1. wurtzite-phase ZnO(0001) film with top and bottom WSi₂(110) electrodes shorted together, 8 cation planes thick, tetragonal WSi2 strained to fit the film, abrupt single-domain model, at the interface that the polarization points toward: r2SCAN+rVV10 (remark: not checked against measurements; the electrode is strained by up to 5.8%) areal density of Zn(film)–Si(electrode) contacts 9.5 per nm², shortest contact distance between film Zn and electrode Si atoms 2.64 angstrom, mean contact distance between the film's zinc and the electrode's silicon atoms 2.66 angstrom, areal density of Zn(film)–W(electrode) contacts 11.1 per nm², shortest contact distance between film Zn and electrode W atoms 2.70 angstrom, mean contact distance between the film's zinc and the electrode's tungsten atoms 2.95 angstrom